Calculations on the loss of F⁻ from MoF5 on gas-phase electron attachment to leave neutral MoF4 with CCSD(T)//ωB97X-D3(BJ) (remark: not checked against measurements; some of this molecule's thresholds have a large triples correction) yield a thermochemical threshold energy at 0 K of 0.67 eV.

With r²SCAN-D4//ωB97X-D3(BJ), we obtain for the gas-phase dissociative ionization e⁻ + AlH3(C2H4) → AlH2(C2H4)⁺ + H + 2 e⁻ (remark: not checked against measurements) a thermochemical threshold energy at 0 K of 9.63 eV.

With CCSD(T)//ωB97X-D3(BJ), we obtain for the gas-phase dissociative electron attachment e⁻ + Ru(CO)2(PH3) → Ru(CO)(PH3)⁻ + CO (remark: not checked against measurements) a thermochemical threshold energy at 0 K of 0.84 eV.

Calculations on the gas-phase dissociative electron attachment e⁻ + PH2(OiPr) → PH2 + OiPr⁻ with r²SCAN-D4//ωB97X-D3(BJ) (remark: not checked against measurements) yield a thermochemical threshold energy at 0 K of 1.44 eV.

With PBE0-D3(BJ)//ωB97X-D3(BJ), we obtain for the gas-phase ion-pair formation e⁻ + PdCp(OH) → PdCp⁺ + OH⁻ + e⁻ (remark: not checked against measurements; a ground state's spin is unsure) a thermochemical threshold energy at 0 K of 7.95 eV.

Calculations on the ion-pair process e⁻ + SnH2(CO) → [SnH2]⁻ + [CO]⁺ + e⁻ (gas phase) with PBE0-D3(BJ)//ωB97X-D3(BJ) (remark: not checked against measurements) yield a thermochemical threshold energy at 0 K of 13.29 eV.

Calculations on the gas-phase dissociative electron attachment e⁻ + LaCl3(NHMe2) → LaCl2(NHMe2) + Cl⁻ with B2GP-PLYP-D3(BJ)//ωB97X-D3(BJ) (remark: not checked against measurements) yield a thermochemical threshold energy at 0 K of 2.19 eV.

Calculations on the gas-phase DI process e⁻ + C2F5CH2OH → CF3CF2CH2⁺ + OH + 2e⁻ accompanied by isomerization of the fragment ion (parent molecule: 2,2,3,3,3-pentafluoro-1-propanol) with PBE0-D3(BJ)//ωB97X-D3(BJ) yield a thermochemical threshold energy at 0 K of 11.95 eV.

With PBE0-D3(BJ)//ωB97X-D3(BJ), we obtain for the gas-phase dissociative ionization e⁻ + SnH3(NEt2) → SnH2(NEt2)⁺ + H + 2 e⁻ (remark: not checked against measurements) a thermochemical threshold energy at 0 K of 9.35 eV.

Calculations on the reaction BH2(PH3)(g) + e⁻ → BH2⁻(g) + PH3(g) with ωB97M-V//ωB97X-D3(BJ) (remark: not checked against measurements; a ground state's spin is unsure) yield a thermochemical threshold energy at 0 K of 1.22 eV.

With CCSD(T)//ωB97X-D3(BJ), we obtain for the gas-phase dissociative ionization e⁻ + ZrCl2(OEt) → ZrCl(OEt)⁺ + Cl + 2 e⁻ (remark: not checked against measurements) a thermochemical threshold energy at 0 K of 11.78 eV.

Calculations on ZrFCl⁺ formation from gas-phase ZrFCl2 (e⁻ + ZrFCl2 → ZrFCl⁺ + Cl + 2e⁻) with PBE0-D3(BJ)//ωB97X-D3(BJ) (remark: not checked against measurements) yield a thermochemical threshold energy at 0 K of 12.51 eV.

With PBE0-D3(BJ)//ωB97X-D3(BJ), we obtain for the gas-phase dissociative ionization e⁻ + Al(iPr)Cl2 → Al(iPr)Cl⁺ + Cl + 2 e⁻ (remark: not checked against measurements) a thermochemical threshold energy at 0 K of 11.75 eV.

Calculations on the gas-phase dissociative ionization e⁻ + AlMe2(OEt) → AlMe2 + OEt⁺ (rearranged) + 2 e⁻ with PBE0-D3(BJ)//ωB97X-D3(BJ) (remark: not checked against measurements) yield a thermochemical threshold energy at 0 K of 11.09 eV.

With B2GP-PLYP-D3(BJ)//ωB97X-D3(BJ), we obtain for the gas-phase dissociative ionization e⁻ + ScCl2(OMe) → ScCl2⁺ + OCH3 + 2 e⁻ (remark: not checked against measurements) a thermochemical threshold energy at 0 K of 12.31 eV.

Calculations on the gas-phase dissociative ionization e⁻ + (SiMe2OMe)2O → CH3Si(O)(CH3)OCH3⁺ (rearranged) + SiMe2(OMe) + 2 e⁻ (parent molecule: 1,3-dimethoxytetramethyldisiloxane) with B2GP-PLYP-D3(BJ)//ωB97X-D3(BJ) (remark: not checked against measurements) yield a thermochemical threshold energy at 0 K of 11.99 eV.

Calculations on the gas-phase ion-pair formation e⁻ + SiH3SiH → SiH⁺ + SiH3⁻ + e⁻ with ωB97M-V//ωB97X-D3(BJ) (remark: not checked against measurements) yield a thermochemical threshold energy at 0 K of 8.96 eV.

Calculations on gas-phase negative ion formation via e⁻ + Ta(SiH3)F4 → Ta(SiH3)F3⁻ + F with PBE0-D3(BJ)//ωB97X-D3(BJ) (remark: not checked against measurements) yield a thermochemical threshold energy at 0 K of 4.54 eV.

Calculations on the gas-phase ion-pair formation e⁻ + Rh(NH2)2 → Rh(NH2)⁺ + NH2⁻ + e⁻ with ωB97M-V//ωB97X-D3(BJ) (remark: not checked against measurements) yield a thermochemical threshold energy at 0 K of 9.60 eV.

Calculations on the reaction P(NH2)2(g) + e⁻ → P(NH2)⁻(g) + NH2(g) with B2GP-PLYP-D3(BJ)//ωB97X-D3(BJ) (remark: not checked against measurements) yield a thermochemical threshold energy at 0 K of 2.76 eV.

Calculations on the gas-phase dissociative electron attachment e⁻ + TaEt → Ta + C2H5⁻ with CCSD(T)//ωB97X-D3(BJ) (remark: not checked against measurements; an atom's spin-orbit lowering may be too small) yield a thermochemical threshold energy at 0 K of 2.51 eV.

Calculations on electron-impact ion-pair formation from gas-phase AlF(NH2) giving Al(NH2)⁺ and F⁻ with PBE0-D3(BJ)//ωB97X-D3(BJ) (remark: not checked against measurements) yield a thermochemical threshold energy at 0 K of 10.01 eV.

Calculations on the gas-phase reaction e + Ru(CO)2(PF3) → CO⁺ + Ru(CO)(PF3) + 2e with B2GP-PLYP-D3(BJ)//ωB97X-D3(BJ) (remark: not checked against measurements; a ground state's spin is unsure) yield a thermochemical threshold energy at 0 K of 15.81 eV.

Calculations on gas-phase negative ion formation via e⁻ + CFClBr → CFCl⁻ + Br with r²SCAN-D4//ωB97X-D3(BJ) (remark: not checked against measurements) yield a thermochemical threshold energy at 0 K of 0.93 eV.

Calculations on the gas-phase dissociative ionization e⁻ + SiMe(NH2) → SiMe + NH2⁺ + 2 e⁻ with ωB97M-V//ωB97X-D3(BJ) (remark: not checked against measurements) yield a thermochemical threshold energy at 0 K of 15.69 eV.

Calculations on the gas-phase dissociative ionization e⁻ + SiH2F(NsBu2) → SiHF(NsBu2) + H⁺ + 2 e⁻ with ωB97M-V//ωB97X-D3(BJ) (remark: not checked against measurements) yield a thermochemical threshold energy at 0 K of 17.52 eV.

With ωB97M-V//ωB97X-D3(BJ), we obtain for TeCl2⁺ formation from gas-phase TeOCl2 (e⁻ + TeOCl2 → TeCl2⁺ + O + 2e⁻) (remark: not checked against measurements) a thermochemical threshold energy at 0 K of 12.35 eV.

With r²SCAN-D4//ωB97X-D3(BJ), we obtain for the loss of H⁻ from NiHI on gas-phase electron attachment to leave neutral NiI (remark: not checked against measurements; an electronic state is unsure) a thermochemical threshold energy at 0 K of 1.90 eV.

Calculations on the gas-phase dissociative ionization e⁻ + SiEt(OMe) → Si(OMe)⁺ + C2H5 + 2 e⁻ with CCSD(T)//ωB97X-D3(BJ) (remark: not checked against measurements) yield a thermochemical threshold energy at 0 K of 9.17 eV.

Calculations on the gas-phase dissociative ionization e⁻ + HfOCl → HfCl + O⁺ + 2 e⁻ with PBE0-D3(BJ)//ωB97X-D3(BJ) (remark: not checked against measurements) yield a thermochemical threshold energy at 0 K of 21.36 eV.

With ωB97M-V//ωB97X-D3(BJ), we obtain for the loss of F⁻ from SbF2Br on gas-phase electron attachment to leave neutral SbFBr (remark: not checked against measurements) a thermochemical threshold energy at 0 K of 1.38 eV.

With ωB97M-V//ωB97X-D3(BJ), we obtain for the gas-phase ion-pair formation e⁻ + MoCpH(CO)3 → MoCpH(CO)2⁻ + CO⁺ + e⁻ (remark: not checked against measurements) a thermochemical threshold energy at 0 K of 14.49 eV.